Simulation summary

Crystal	Symmetry	Theory	Remark	Mean NN distance [Å]	Mean separation ⟨d⟩ between germanium and its 4 closest neighbors [Å]
GeO₂	Ama2	DFT-HSE06	doubtful: two programs disagree under PBEsol	1.738	1.739